Calculated properties

| Formula | Space group | Case | Theory | Remark | Ionization potential [eV] |
|---|---|---|---|---|---|
| hollandite-type manganese(IV) oxide | - | (1 1 0) surface plane, t_film = 13.7 Å | HSE06 | not the ground state | 8.5 |
| hexagonal BaKSb | P63/mmc, no. 194 | (11-20) surface plane, t_film = 11.9 Å | MS2 | - | 2.6 |
| WSi3C4 | Cm | (010) surface, 6.2 Å film | HSE06 | doubtful: this k-mesh is coarse for a metal | 4.6 |
| LiLa2NbO6 | P21/c | (010) surface, 11.5 Å film | r²SCAN | - | 5.8 |